We ran HSE06 hybrid DFT on NaMo6Cl13 (P-1, triclinic) and found that its computed minimum direct energy gap is 3.58 eV and its computed SOC-corrected band gap is 3.55 eV.
We ran r2SCAN+rVV10 shifted to the HSE06 gap on Cd2SnAs4 (Pnma, orthorhombic) and found that its refractive index in the long-wavelength limit is 3.69, its clamped-ion dielectric permittivity ε(∞) is 13.6, its optical constant n at 589 nm is 4.16, its long-wavelength Δn is 0.191, its birefringence at 589 nm is 0.508 and its E_onset (direct absorption, α = 1/μm) is 0.84 eV.
When Sc6Co2Si (Immm, orthorhombic) is calculated with r2SCAN meta-GGA (remark: metallic, and in good metals electrons carry most of the heat), the K/μ is 1.93, the v_l is 6.00 km/s, the sound velocity v_T (shear mode) is 3.32 km/s, the v_m is 3.70 km/s, the T_D is 413 K and the κ_min is 0.99 W/(m K).
We ran r2SCAN meta-GGA on Y2Ni3Ge (R-3m, rhombohedral) and found that its Y 4d PDOS per atom integrated over occupied states is 2.3, its occupied Y 4d band center relative to the Fermi level is -2.47 eV, its Ni 3d PDOS per atom integrated over occupied states is 8.8, its occupied Ni 3d band center relative to the Fermi level is -2.01 eV, its Ge 4s PDOS per atom integrated over occupied states is 1.4 and its occupied Ge 4s band center relative to the Fermi level is -9.42 eV.